formula; symmetry; case; theory; remark; result
Al₄CuPtIr₂; #6; [100] axis strained uniaxially by -2%; PBE; -; "longest distance from Cu to its first shell of neighbours 2.896 Å; mean transverse strain 0.739 %"
Nb₃ZrSi₄; #25; -; LDA; -; formation energy -0.44 eV per atom
Rb2FCl; P4/mmm; -; LDA; -; electron effective mass 0.44 electron masses
VInP₂Cl₂; #187; -; PBE+D3(BJ); -; formation energy -0.44 eV per atom
AgPtRu₂; #156; +3% biaxial strain in (0001), no Poisson relaxation; PBE; -; density of states within about 0.4 eV of the Fermi level 0.776 states/eV per atom
ordered TiSi₀.₅Ge₀.₅; #10; [100] axis strained uniaxially by -2.4%; PET-OMat-S (machine-learned potential); -; volume 15.2 Å³ per atom
bcc titanium; -; -; PBE; -; "density of states at the Fermi level 2.211 states/eV per atom; mean Fermi velocity 2.981 10⁵ m/s"
Li2AuAs; Fm-3m; -; PW91; without LO-TO splitting; highest zone-center phonon 332 cm⁻¹